Simulation summary

Q: What does DFT (LDA) give for GaNaF4 (#166) (remark: doubtful: the cell is unstable against strain in DFT)?
A: The elastic stiffness coefficient c11 is 123.2 GPa, the elastic stiffness coefficient c12 is 127.3 GPa, the elastic stiffness coefficient c13 is 60.39 GPa, the elastic stiffness coefficient c33 is 124.2 GPa and the elastic stiffness coefficient c44 is 52.51 GPa.

Q: What does MACE-MPA-0+D3(BJ) (machine-learned potential) give for HfZr2SnO8 (I-4)?
A: The elastic stiffness coefficient c11 is 436.9 GPa, the elastic stiffness coefficient c12 is 130.5 GPa, the elastic stiffness coefficient c13 is 94.62 GPa, the elastic stiffness coefficient c33 is 297.7 GPa and the elastic stiffness coefficient c44 is 24.22 GPa.

Q: What does rev-vdW-DF2 give for SnCdO2 (#99) (remark: doubtful: the cell is unstable against strain in DFT)?
A: The elastic stiffness coefficient c11 is 39.93 GPa, the elastic stiffness coefficient c12 is 56.32 GPa, the elastic stiffness coefficient c13 is 13.11 GPa, the elastic stiffness coefficient c33 is 25.95 GPa and the elastic stiffness coefficient c44 is -18.57 GPa.

Q: What does PET-OMat-S (machine-learned potential) give for Cd2PbTe3 (#156)?
A: The elastic stiffness coefficient c11 is 36.60 GPa, the elastic stiffness coefficient c12 is 26.06 GPa, the elastic stiffness coefficient c13 is 21.04 GPa, the elastic stiffness coefficient c33 is 49.41 GPa and the elastic stiffness coefficient c44 is -9.31 GPa.

Task: estimate the DFT-PBE result for fcc platinum.
Answer: elastic stiffness coefficient c11 340.8 GPa, elastic stiffness coefficient c12 195.3 GPa, elastic stiffness coefficient c13 227.4 GPa and elastic stiffness coefficient c33 291.4 GPa
In the lab, it shows a C11 of 346.7 GPa (cubic, single crystal) and a C12 of 251 GPa (cubic, single crystal, 298 K).

Q: What does DFT-PBE give for fcc tantalum (remark: doubtful: the cell is unstable against strain in DFT)?
A: The elastic stiffness coefficient c11 is 110.8 GPa, the elastic stiffness coefficient c12 is 229.2 GPa and the elastic stiffness coefficient c44 is 60.84 GPa.

Task: estimate the DFT-PBE result for α-NaFeO2-type sodium indate (#166) (on the lattice of CuInO2).
Answer: elastic stiffness coefficient c11 190.4 GPa, elastic stiffness coefficient c12 79.68 GPa, elastic stiffness coefficient c13 119.7 GPa, elastic stiffness coefficient c33 342.2 GPa and elastic stiffness coefficient c44 -57.24 GPa

Task: estimate the DFT-r2SCAN result for tin dioxide (#154).
Answer: elastic stiffness coefficient c11 16.58 GPa, elastic stiffness coefficient c12 13.38 GPa, elastic stiffness coefficient c13 8.02 GPa, elastic stiffness coefficient c33 45.98 GPa and elastic stiffness coefficient c44 2.00 GPa

Task: estimate the SevenNet-0 (machine-learned potential) result for lanthanum scandate (#156) (remark: doubtful: the cell is unstable against strain in DFT).
Answer: elastic stiffness coefficient c11 148.1 GPa, elastic stiffness coefficient c12 146.9 GPa, elastic stiffness coefficient c13 52.18 GPa, elastic stiffness coefficient c33 96.04 GPa and elastic stiffness coefficient c44 42.15 GPa

Q: What does PET-OMat-S+D3(BJ) (machine-learned potential) give for ZrSiC2 (#156)?
A: The elastic stiffness coefficient c11 is 282.0 GPa, the elastic stiffness coefficient c12 is 97.40 GPa, the elastic stiffness coefficient c13 is 91.49 GPa, the elastic stiffness coefficient c33 is 337.4 GPa and the elastic stiffness coefficient c44 is -6.80 GPa.

Task: estimate the PET-MAD-S 1.6 (machine-learned potential) result for Cu2AuBi (F-43m).
Answer: elastic stiffness coefficient c11 84.74 GPa, elastic stiffness coefficient c12 105.0 GPa and elastic stiffness coefficient c44 -73.75 GPa

Q: What does MACE-MPA-0 (machine-learned potential) give for Ti2PbSrO6 (#107)?
A: The elastic stiffness coefficient c11 is 280.0 GPa, the elastic stiffness coefficient c12 is 75.51 GPa, the elastic stiffness coefficient c13 is 72.06 GPa, the elastic stiffness coefficient c33 is 80.44 GPa and the elastic stiffness coefficient c44 is -9.96 GPa.